DFT results

BaF₁₂Mg₂Pb₃ [Amm2] by DFT (PBEsol) (remark: doubtful: the cell and its end members may not have kept one structure) → energy of mixing from Ba2MgF6 and Pb2MgF6 in the I4/mmm structure -10.97 meV/atom